First-principles data

With DD-PBE0 on HSE06 geometries, we obtain for the Si_{Zr}–Ca_{Zr} complex in baddeleyite (ZrO2) (charge -1, spin 1/2, about C1 symmetry, nucleus: Zr with 7 O at 2.03 to 2.24 Å, 2.22 Å from the atom with the most spin) (remark: this charge is never the stable one; the isotropic part is numerically unsure by about 3 MHz; the isotropic part lacks core polarization) an isotropic hyperfine parameter a for zirconium-91 of 6.83 MHz.